Computed values

According to WC, the (111) surface of Co (Fm-3m) (14.0 Å film) (remark: doubtful: it includes the strain energy of another functional's geometry) has a surface energy γ of 2.42 J/m2. Experiment gives Co (Fm-3m) a mean surface energy of 2.282 J/m² (high temperature, near melting point).

At the DFT-PBE level, ordered HfGe₀.₅Si₀.₅O₄ (I4̄, no. 82) (remark: doubtful) shows a hole effective mass (harmonic mean over directions) of 1.438 m_e.

At the DFT (r2SCAN) level, ordered Cs₀.₅Rb₀.₅BiF₄ (P2/m, no. 10) (remark: doubtful) shows an electron effective mass of 1.33 m_e.

At the DFT (r2SCAN) level, ceria (CeO₂) (Fm3̄m, no. 225) (remark: doubtful: it includes the strain energy of another functional's geometry) shows an E_f of -3.71 eV atom⁻¹. In experiments on CeO2 (Fm-3m), the formation enthalpy is -1088.7 kJ/mol (cerianite, 298.15 K).